crystal & space group & theory & formation energy [eV/atom] \\
\hline
Nb$_{5}$GaAs$_{2}$ & I4/mcm & r2SCAN meta-GGA & -0.61 \\